Crystal  Symmetry  Theory  Lowest Γ-point phonon frequency excluding acoustic modes (imaginary reported as negative) [1/cm]
Al3 Lu2 Pt1  No. 166  MACE-MPA-0 (machine-learned potential)  62.66